DFT results

According to DFT (r2SCAN), the Hf<sub>2</sub>MnFe<sub>3</sub>(01-12) surface [R-3m, rhombohedral] (top layer MnFe, then Hf) has a workfunction of 3.94 eV.
According to hybrid DFT (HSE06), a defect pair of substitutional Sr on the Hf site and substitutional Ga on the Hf site (Sr<sub>Hf</sub>–Ga<sub>Hf</sub>) in ordered Hf<sub>0.5</sub>Zr<sub>0.5</sub>O<sub>2</sub> [Pc, monoclinic] (ordered arrangement of the alloy atoms) (remark: the host may rearrange around Ga_Hf–Sr_Hf(0); shallow levels aren't counted) has an upper limit of the stable charge-state range of 0 e.
According to DFT (r2SCAN), the Zr<sub>5</sub>Sn<sub>3</sub>N(0001) surface [P6<sub>3</sub>/mcm, hexagonal] (top layer half a layer of Zr<sub>2</sub>N, then Zr<sub>3</sub>Sn<sub>3</sub>) has a mean tensile surface stress (τ<sub>11</sub> + τ<sub>22</sub>)/2 of 1.6 N/m.
According to r2SCAN with HSE06 band edges, substitutional Ti on the Ta site (Ti<sub>Ta</sub>) in ordered LiTa<sub>0.25</sub>Nb<sub>0.75</sub>O<sub>3</sub> [R3, rhombohedral] (remark: further charges may be stable) has an unpaired-spin count for q = +3 of 0.00, an unpaired-spin count for q = +2 of 1 and an unpaired-spin count for q = -1 of 0.00.
At the r2SCAN with HSE06 band edges level, an O vacancy (V<sub>O</sub>) in NASICON-type silver zirconium phosphate (36f (0.02, 0.2, 0.2)) (remark: further charges may be stable) shows a zero-phonon line energy E<sub>ZPL</sub> for capture of a hole by the defect with charge -1 of 4.61 eV, a lattice relaxation energy for hole capture by the -1 charge state of 1.42 eV, a mean phonon energy ħω for hole capture at q = -1 of 67 meV, a classical barrier for nonradiative hole capture in charge state -1 of 1.79 eV, a luminescence band maximum for radiative capture of a hole by the defect with charge -1 of 3.18 eV and a FWHM at 300 K of the luminescence from hole capture by a centre of charge -1 of 0.78 eV.
According to r2SCAN with HSE06 band edges, a Be vacancy (V<sub>Be</sub>) in Cu<sub>2</sub>BeSiS<sub>4</sub> [I-42m, tetragonal] (remark: further charges may be stable) has an unpaired-spin count for q = -1 of 1 and an unpaired-spin count for q = -2 of 0.00.
At the r2SCAN+rVV10 level, the (101) surface of MgIn2SnAs4 [I-42m] (ending in half a plane of Mg over As) shows a surface energy γ̄ (mean of top and bottom surfaces) of 0.95 J m⁻², a position of filled surface states above the valence band edge of 0.66 eV and a directionally averaged mean tensile surface stress f of 0.3 N/m.
At the DD-RSH-CAM level, F vacancy in AsSF [P21/m] (remark: further charges may be stable) shows a (+1/0) CTL above the VBM of 1.75 eV, a (+1/0) CTL below the CBM of 2.49 eV, a (0/-1) CTL above the VBM of 3.04 eV and a (0/-1) CTL below the CBM of 1.20 eV.
At the DFT (r2SCAN) level, the (10-10) surface of SiC [P63mc] (ending in SiC (out of Si5C5) over Si4C4 (out of Si5C5) and Si6C6) shows an E<sub>surf</sub> of 3.53 J m⁻². In the lab, SiC (hexagonal, P63mc) shows a mean surface energy of 3 J/m².
According to hybrid DFT (HSE06), a Ge-on-N antisite (Ge<sub>N</sub>) in Sr<sub>7</sub>GeN<sub>6</sub> [Pbcn, orthorhombic] (Wyckoff position 8d at (0.04, 0.4, 0.36)) (remark: further charges may be stable) has a (+3/+2) CTL above the VBM of 0.21 eV, a (+3/+2) CTL below the CBM of 1.94 eV, a (+2/+1) CTL above the VBM of 0.85 eV, a (+2/+1) CTL below the CBM of 1.30 eV, a (+1/0) CTL above the VBM of 1.00 eV and a (+1/0) CTL below the CBM of 1.15 eV.
According to DFT (r2SCAN), the Cu<sub>2</sub>(PO<sub>4</sub>)F(001) surface [C2/c, monoclinic] (top layer half a layer of Cu, then OF, 2 O, Cu, O, P, P, O, Cu, 2 O, OF and 2 Cu, from the bulk band edges) has a VBM depth below vacuum of 6.85 eV.
According to r2SCAN with HSE06 band edges, Sb on Ge's site in SrCu2GeSe4 [Ama2] (in the growth that favours it most) has a formation energy with the Fermi level at midgap of 1.22 eV.
According to hybrid DFT (HSE06), substitutional F on the S site (F<sub>S</sub>) in boron disulfide [P2<sub>1</sub>/c, monoclinic] (crystallographic site 4e, x/a = 0.39, y/b = 0.74, z/c = 0.78) has a (0/-1) CTL above the VBM of 1.81 eV and a (0/-1) CTL below the CBM of 1.46 eV.
At the r2SCAN with HSE06 band edges level, a N vacancy (Vac<sub>N</sub>) in Mg<sub>2</sub>VN<sub>3</sub> [Cmc2<sub>1</sub>, orthorhombic] (8b site (0.15, 0.18, 0.58)) (remark: further charges may be stable) shows a (+2/+1) CTL above the VBM of 0.99 eV, a (+2/+1) CTL below the CBM of 2.07 eV, a (+1/0) CTL above the VBM of 2.32 eV and a (+1/0) CTL below the CBM of 0.74 eV.
According to DFT (r2SCAN), the (210) surface of antiperovskite Ca3SnO [Pm-3m] (ending in Ca2O over CaSn, from the bulk band edges) has a VBM depth below vacuum of 2.43 eV.
According to r2SCAN+rVV10, the Ca<sub>4</sub>MgSe<sub>5</sub>(10-110) surface [R-3m, rhombohedral] (top layer Ca<sub>4</sub>MgSe<sub>5</sub>, then Ca<sub>4</sub>MgSe<sub>5</sub>, from the bulk band edges) has an E<sub>vac</sub> − E<sub>CBM</sub> of 2.45 eV.
At the r2SCAN+rVV10 level, the alpha-uranyl dihydroxide(010) surface (top layer OH, then O) shows an E<sub>surf</sub> of 0.41 J m⁻².
According to r2SCAN+rVV10, the Ba<sub>6</sub>TeSe<sub>2</sub>S<sub>3</sub>(100) surface [C2/m, monoclinic] (top layer Ba<sub>2</sub>TeS, then BaSeS, from the bulk band edges) has a VBM depth below vacuum of 4.64 eV.
According to DFT (r2SCAN), the TiCoPtZn(100) surface [F-43m, cubic] (top layer half a layer of CoPt, then TiZn) has an E<sub>surf</sub> of 2.51 J m⁻².
According to r2SCAN+rVV10, ZnInSbF<sub>6</sub> [P3, trigonal] has a cell volume per atom of 16.1 Å³ per atom.
At the r2SCAN+rVV10 level, the CaLaPS(10-17) surface [R3m, rhombohedral] (top layer half a layer of Ca, then S, from the bulk band edges) shows an E<sub>vac</sub> − E<sub>CBM</sub> of 2.77 eV.
According to DFT (r2SCAN), the Sr<sub>2</sub>SiO<sub>3</sub>Cl<sub>2</sub>(101) surface [I4/m, tetragonal] (top layer Sr, then OCl) has a position of filled surface states above the valence band edge of 0.70 eV, a depth of empty surface states below the conduction band minimum of 0.63 eV and a mean tensile surface stress (τ<sub>11</sub> + τ<sub>22</sub>)/2 of 0.3 N/m.
At the HSE06 on a learned potential's paths level, Mg vacancy migration in MgV<sub>2</sub>O<sub>5</sub> [Cmcm, orthorhombic] (ion charge: 2, path: the easiest) shows a migration energy of 0.96 eV.
At the DFT (r2SCAN) level, the YCo<sub>4</sub>B(10-11) surface [P6/mmm, hexagonal] (top layer Co, then Co and 2 Co) shows a workfunction of 4.58 eV.